Computed values

r2SCAN+rVV10 gives a neutral vacant antimony site in GaAlSb₂ (No. 160) (Wyckoff 3a, (x, y, z) = (0, 0, 0.63), Sb-rich chemical potentials) a unrelaxed formation energy of 4.02 eV.